Formula & Case & Theory & Remark & Result \\
\hline
amorphous In-Zn oxide (In:Zn = 1:5) & Zn atom (bonded to 5 O at 2.01 to 2.18 Å), defect-free, quenched sample 4 & HSE06 on r²SCAN geometries & such values missed their lab check; a learned potential made the glass & ⁶⁷Zn NMR quadrupolar coupling parameter C_Q 15.1 MHz \\
amorphous In-Zn oxide (In:Zn = 1:1) & Zn atom (bonded to 4 O at 1.98 to 2.03 Å), defect-free, quenched sample 5 & HSE06 on r²SCAN geometries & such values missed their lab check; a learned potential made the glass & ⁶⁷Zn NMR quadrupolar coupling parameter C_Q 19.2 MHz \\
a-Ga-Zn-O (cation ratio Ga:Zn = 2:1) & Zn atom (bonded to 4 O at 1.96 to 2.06 Å), defect-free, melt-quenched sample 7 & HSE06 on r²SCAN geometries & such values missed their lab check; a learned potential made the glass & ⁶⁷Zn NMR quadrupolar coupling parameter C_Q 14.4 MHz \\
a-In-Zn-O (cation ratio In:Zn = 1:2) & Zn atom (bonded to 4 O; 3.28 Å from the defect) at interstitial H (charge -1; as a hydroxyl; nearest metals Zn at 2.2 Å, Zn at 2.4 Å, Zn at 2.5 Å, In at 2.7 Å and In at 2.7 Å) & LAK on r²SCAN geometries & such values missed their lab check; a learned potential made the glass; metals trap two of the electrons, and in HSE06 such forms are almost never as stable as charge +1; includes a lasting rearrangement of the glass & ⁶⁷Zn NMR quadrupolar coupling parameter C_Q -14.2 MHz \\
a-Ga-Zn-O (cation ratio Ga:Zn = 1:5) & Zn atom (bonded to 3 O; 2.99 Å from the defect) at an O vacancy with one H 2.8 Å away (charge -1; as H on metal; the missing O was bonded to 1 Ga and 2 Zn; the metals nearest to the vacant site are Zn at 1.5 Å, Ga at 1.6 Å, Zn at 1.9 Å, Zn at 3.2 Å and Zn at 3.5 Å) & r²SCAN & such values missed their lab check; a learned potential made the glass; metals trap two of the electrons, and in HSE06 such forms are almost never as stable as charge +1 & ⁶⁷Zn NMR quadrupolar coupling parameter C_Q 57.0 MHz; electric field gradient asymmetry parameter 0.22 \\
a-Ga-Zn-O (cation ratio Ga:Zn = 1:2) & Zn atom (bonded to 4 O; to 5 O without the defect; 2.31 Å from the defect) at an O vacancy holding one H (charge -1; as H on metal; the missing O was bonded to 1 Ga and 3 Zn; nearest metals Zn at 1.8 Å, Zn at 1.9 Å, Ga at 2.3 Å, Zn at 2.4 Å and Zn at 3.3 Å) & HSE06 on r²SCAN geometries & such values missed their lab check; a learned potential made the glass; metals trap two of the electrons, and in HSE06 such forms are almost never as stable as charge +1; includes a lasting rearrangement of the glass & ⁶⁷Zn NMR quadrupolar coupling parameter C_Q -25.8 MHz \\
amorphous In-Ga-Zn oxide (In:Ga:Zn = 2:1:2) & Zn atom (bonded to 3 O and 1 H; to 4 O without the defect; 1.78 Å from the defect) at an O vacancy holding two H (charge 0; as two H on metals; the missing O was bonded to 1 In, 1 Ga and 1 Zn; nearest metals Ga at 1.7 Å, Zn at 2.1 Å, In at 2.2 Å, Zn at 3.4 Å and Ga at 3.5 Å) & r²SCAN & such values missed their lab check; a learned potential made the glass & ⁶⁷Zn NMR quadrupolar coupling parameter C_Q -29.4 MHz; electric field gradient asymmetry parameter 0.69 \\
amorphous In-Ga-Zn oxide (In:Ga:Zn = 2:1:3) & Zn atom (bonded to 4 O at 1.90 to 1.98 Å), defect-free, quenched sample 7 & r²SCAN & such values missed their lab check; a learned potential made the glass & ⁶⁷Zn NMR quadrupolar coupling parameter C_Q 11.7 MHz; electric field gradient asymmetry parameter 0.66 \\
a-In-Zn-O (cation ratio In:Zn = 2:1) & Zn atom (bonded to 4 O; 2.86 Å from the defect) at interstitial H (charge -1; as H on metal; nearest metals In at 1.8 Å, In at 1.9 Å, Zn at 2.9 Å, In at 3.0 Å and In at 3.2 Å) & r²SCAN & such values missed their lab check; a learned potential made the glass; usually not the lowest form at this charge & ⁶⁷Zn NMR quadrupolar coupling parameter C_Q -22.7 MHz; electric field gradient asymmetry parameter 0.15 \\
a-In-Zn-O (cation ratio In:Zn = 1:3) & Zn atom (bonded to 4 O; 3.81 Å from the defect) at an O vacancy (charge 0; the missing O was bonded to 1 In and 3 Zn; nearest metals Zn at 1.5 Å, Zn at 1.5 Å, In at 2.1 Å, Zn at 2.5 Å and Zn at 3.0 Å) & r²SCAN & such values missed their lab check; a learned potential made the glass; it may ionize in a larger cell & ⁶⁷Zn NMR quadrupolar coupling parameter C_Q -22.3 MHz; electric field gradient asymmetry parameter 0.65 \\
amorphous In-Ga-Zn oxide (In:Ga:Zn = 1:3:6) & Zn atom (bonded to 4 O; 3.91 Å from the defect) at an O vacancy holding two H (charge 0; as two H on metals; the missing O was bonded to 2 Ga and 1 Zn; nearest metals Ga at 1.8 Å, Ga at 1.9 Å, Zn at 2.5 Å, Ga at 2.6 Å and Zn at 3.2 Å) & LAK on r²SCAN geometries & such values missed their lab check; a learned potential made the glass & ⁶⁷Zn NMR quadrupolar coupling parameter C_Q -23.4 MHz \\
a-Ga-Zn-O (cation ratio Ga:Zn = 1:1) & Zn atom (neighbours O at 1.89, 2.02, 2.06 and 2.15 Å; nearest metal Ga at 2.80 Å; 2.44 Å from the defect) at interstitial H (charge +1; as a hydroxyl; nearest metals Zn at 2.4 Å, Zn at 2.5 Å, Zn at 2.5 Å, Ga at 3.0 Å and Zn at 3.0 Å) & HSE06 on r²SCAN geometries & such values missed their lab check; a learned potential made the glass & ⁶⁷Zn NMR quadrupolar coupling parameter C_Q -26.3 MHz; electric field gradient asymmetry parameter 0.54 \\
non-crystalline In–Ga–Zn oxide with [In]:[Ga]:[Zn] = 5:1:6 & Zn atom (bonded to 4 O; to 5 O without the defect; 2.93 Å from the defect) at interstitial H (charge -1; as a hydroxyl; nearest metals Zn at 2.3 Å, Zn at 2.4 Å, Zn at 2.5 Å, In at 2.9 Å and Zn at 2.9 Å) & LAK on r²SCAN geometries & such values missed their lab check; a learned potential made the glass; it may ionize in a larger cell; metals trap two of the electrons, and in HSE06 such forms are almost never as stable as charge +1; includes a lasting rearrangement of the glass & ⁶⁷Zn NMR quadrupolar coupling parameter C_Q 37.9 MHz \\
a-InGaZnO$_4$ obtained at a quenching rate of 270 K ps⁻¹ & Zn atom (bonded to 4 O; 2.30 Å from the defect) at interstitial H (charge +1; as a hydroxyl; nearest metals Zn at 2.3 Å, Zn at 2.5 Å, Ga at 2.7 Å, Ga at 3.0 Å and In at 3.0 Å) & LAK on r²SCAN geometries & such values missed their lab check; a learned potential made the glass & ⁶⁷Zn NMR quadrupolar coupling parameter C_Q 26.7 MHz \\
amorphous In-Ga-Zn oxide (In:Ga:Zn = 1:4:1) & Zn atom (bonded to 4 O; 3.79 Å from the defect) at an O vacancy holding two H (charge 0; as two H on metals; the missing O was bonded to 1 In, 1 Ga and 2 Zn; nearest metals Zn at 1.9 Å, Zn at 2.0 Å, In at 2.2 Å, Ga at 2.3 Å and Ga at 3.6 Å) & HSE06 on r²SCAN geometries & such values missed their lab check; a learned potential made the glass; includes a lasting rearrangement of the glass & ⁶⁷Zn NMR quadrupolar coupling parameter C_Q 15.4 MHz \\
non-crystalline In–Ga–Zn oxide with [In]:[Ga]:[Zn] = 1:1:4 & Zn atom (bonded to 4 O; to 5 O without the defect; 2.44 Å from the defect) at an O vacancy with one H 3.6 Å away (charge -1; as H on metal; the missing O was bonded to 2 In and 2 Zn; the metals nearest to the vacant site are In at 1.8 Å, In at 2.1 Å, Zn at 2.3 Å, Zn at 2.4 Å and In at 3.5 Å) & HSE06 on r²SCAN geometries & such values missed their lab check; a learned potential made the glass; it may ionize in a larger cell; metals trap two of the electrons, and in HSE06 such forms are almost never as stable as charge +1 & ⁶⁷Zn NMR quadrupolar coupling parameter C_Q 37.6 MHz \\